Computed values

## Sn at the grain boundary of a Σ3 (112)[1-10] symmetric tilt bicrystal of fcc Ir, taking the place of iridium atoms, 2.76 solute atoms per square nanometre
r²SCAN results
min. Sn-Ir interatomic distance, d_min: 2.67 Å
net atomic charge of the Sn solute from Bader analysis: 1.14 e
expansion normal to the boundary relative to the clean boundary: 0.13 Å